rubidium bisulfide [Cmcm, #63], +1% equibiaxial strain in (001) by r2SCAN+D3(BJ) (remark: without LO-TO splitting) => maximum zone-center phonon frequency (no LO-TO splitting) 2638 cm-1
Cd4HgSe5 [R3m, #160], under an applied pressure of 8 GPa by Stillinger-Weber (force field) (remark: without LO-TO splitting) => maximum zone-center phonon frequency (no LO-TO splitting) 287 cm-1
SnTiS2Se2 [P3m1, #156] by rVV10 (remark: without LO-TO splitting) => maximum zone-center phonon frequency (no LO-TO splitting) 323 cm-1
ZrMoNiSi3 [Amm2] by HSEsol (remark: without LO-TO splitting) => maximum zone-center phonon frequency (no LO-TO splitting) 399 cm-1
BiAlS3 [P2_1/m, #11] by DFT (PBEsol) (remark: without LO-TO splitting) => maximum zone-center phonon frequency (no LO-TO splitting) 419 cm-1
TiRh2Al3 [P4/mmm, #123] by hybrid DFT (HSE06) (remark: without LO-TO splitting) => maximum zone-center phonon frequency (no LO-TO splitting) 399 cm-1
Zr2NbN [P6_3/mmc, #194] by DFT (PBEsol) (remark: without LO-TO splitting) => maximum zone-center phonon frequency (no LO-TO splitting) 509 cm-1
Be2HgZn3Te6 [P3m1] by MACE-MPA-0 (machine-learned potential) (remark: without LO-TO splitting) => maximum zone-center phonon frequency (no LO-TO splitting) 476 cm-1
In4PN2Sb [P-4m2, #115] by PET-OMAD-S (machine-learned potential) (remark: without LO-TO splitting) => maximum zone-center phonon frequency (no LO-TO splitting) 448 cm-1
Al7P3As2Sb2 [R3m] by DFT (PBEsol) (remark: without LO-TO splitting) => maximum zone-center phonon frequency (no LO-TO splitting) 448 cm-1
LaPd2Ga [R-3m, #166] by MACE-MPA-0 (machine-learned potential) (remark: without LO-TO splitting) => maximum zone-center phonon frequency (no LO-TO splitting) 188 cm-1
Ca2Pd3In [R-3m, #166] by hybrid DFT (HSE06) (remark: without LO-TO splitting) => maximum zone-center phonon frequency (no LO-TO splitting) 231 cm-1
In2Te2BrI [Cm, #8] by DFT (LDA) (remark: without LO-TO splitting) => maximum zone-center phonon frequency (no LO-TO splitting) 223 cm-1
LaAg2Al3 [P6/mmm] by hybrid DFT (HSE06) (remark: without LO-TO splitting) => maximum zone-center phonon frequency (no LO-TO splitting) 367 cm-1
SrGeNb2O8 [C2/m], -1% biaxial strain in the (001) plane by DFT (PBEsol) (remark: without LO-TO splitting) => maximum zone-center phonon frequency (no LO-TO splitting) 899 cm-1
SrTbZn2Ga2 [P-3m1] by DFT (PBEsol) (remark: without LO-TO splitting) => maximum zone-center phonon frequency (no LO-TO splitting) 209 cm-1